First-principles data

N-for-O substitution in amorphous Ga-Zn oxide with 5 Ga to every 1 Zn, charge +1, as N bonded to an O, with O bonded to Ga at 2.00 Å, Ga at 2.13 Å, and N bonded to Ga at 1.94 Å, Ga at 1.94 Å, Ga at 1.95 Å / r²SCAN (remark: a learned potential made the glass) / bond length d(O-N) 1.504 Å / highest defect-mode frequency in the harmonic, fixed-host approximation 849 cm⁻¹ / net Bader charge of that oxygen atom -0.90 e / net Bader charge of that nitrogen atom -0.94 e
bare Mo(110), C atom (in C4H4S; bonded to H, C and S, and to Mo of the surface) of reacted thiophene (rearranged), coverage 0.89 per nm² / r²SCAN ΔSCF on r²SCAN+rVV10 geometries (remark: not checked against measurements; other products may be lower) / core-level C 1s binding-energy shift (relative to C bonded to H, C and S in gaseous thiophene, after adding the adsorbate-free surface's work function) -2.08 eV / initial-state part of the C 1s shift (relative to C bonded to H, C and S in gaseous thiophene, after adding the adsorbate-free surface's work function) 0.95 eV / final-state (screening) part of the C 1s shift (relative to C bonded to H, C and S in gaseous thiophene, after adding the adsorbate-free surface's work function) -3.03 eV
clean RuAl(110), F atom (bonded to Al of the surface) of reacted SF4 (split into FS (on Ru), F (on Al) and 2 × F (on Al and Ru)), coverage 1.00 × 10¹⁴ cm⁻² / r²SCAN ΔSCF on r²SCAN+rVV10 geometries (remark: not checked against measurements; other products may be lower) / F 1s BE shift (adsorbate-free surface's work function added, ref. average of the inequivalent S-bonded F atoms in SF4 gas) -5.18 eV / initial-state part of the F 1s shift (relative to F bonded to S in gaseous SF4, the mean over its unlike such atoms, after adding the adsorbate-free surface's work function) -1.78 eV / final-state (screening) part of the F 1s shift (relative to F bonded to S in gaseous SF4, the mean over its unlike such atoms, after adding the adsorbate-free surface's work function) -3.40 eV
post-reaction complex for the gas-phase ligand metathesis WO2Cl2 + AlI3 → WO2ClI + AlClI2, multiplicity: singlet / ωB97X-D3(BJ) / r(Al–Cl) for the bond made in the reaction 2.20 Å / aluminum-chlorine bond order from Mayer analysis for the bond that the reaction forms 0.81
clean Si(001)-2×1, band of the Ge-H stretch of GeH bonded to three Si (one mode per cell) at the reacting site after the step AsH3(g) → AsH2* + H* (at the two atoms of one dimer (bare Si and bare Ge)), 2.4 nm² cell / rev-vdW-DF2 (remark: the product may have lower forms) / mean bond distance of the stretching bonds 1.553 Å
single carbon adatom on a bare AlN(10-10) surface / transition-state theory on r²SCAN+rVV10 (remark: this method missed its lab check on barriers) / hopping rate per path in the second easiest direction at 25 °C 6e-33 s⁻¹ / hopping rate per path in the second easiest direction at 100 °C 7.5e-24 s⁻¹ / hopping rate per path in the second easiest direction at 250 °C 1.8e-13 s⁻¹ / hopping rate per path in the second easiest direction at 400 °C 1.1e-07 s⁻¹
CH2NC on the (111) surface of copper / rev-vdW-DF2 / Bader charge on the adsorbate (net) -0.36 e / ΔΦ upon adsorption (1 adsorbate per 0.9 nm²) -0.70 eV / wavenumber of the stiffest harmonic adsorbate mode 3112 cm⁻¹
reaction Ir(CH2CHCHCH2)(Cp)* + O* → Ir(CH2CHCHCH2)* + cyclo[CH(O)CHCHCHCH]* on Ir(211) / r²SCAN+rVV10//rev-vdW-DF2 (remark: this method puts whole depositions too far uphill) / reaction energy for separately adsorbed reactants and products -0.99 eV
reactant complex of the gas-phase protolysis Ru(dmpd)2 + HCOOH → Ru(HCOO)(dmpd) + Hdmpd, singlet; Hdmpd: 2,4-dimethyl-1,3-pentadiene, dmpd: 2,4-dimethylpentadienyl / PBE0-D3(BJ)//ωB97X-D3(BJ) (remark: not checked against measurements) / H − H(separated reactants) at 298 K -34.5 kJ mol⁻¹
parallel bilayer of PtS2 in AbC CaB stacking, anion positions in capital letters, lowest atomic plane first / LDA (remark: not checked against measurements) / ΔE_stack vs. AbC AbC 168.54 meV per unit cell / interlayer separation measured between the facing planes of atoms 3.595 Å
splitting of chemisorbed CH3CCH3 into adsorbed CH3CCH2 and a hydrogen adatom on Si-terminated C54-type TiSi2(111) / rev-vdW-DF2 (remark: not checked against measurements) / reaction energy for separately adsorbed reactants and products -0.27 eV
aqueous Si-Si cleavage reaction between HCl and the Si(SiH3)(OH)2-SiH3 cluster model of silicon, direct mechanism with no adduct intermediate, 3 additional explicit waters, preformed etchant complex at 1 mol/L / DLPNO-CCSD(T)/CBS//B3LYP-D4 plus ωB97M-V/SMD solvation (remark: this method missed its lab check) / overall free-energy barrier ΔG‡ (25 °C, largest climb from the reactants or any earlier minimum) 115.4 kJ mol⁻¹ / base-10 logarithm of the per-bond Eyring rate in s⁻¹ at 25 °C and a pre-associated etchant concentration of 1 mol L⁻¹ -7.4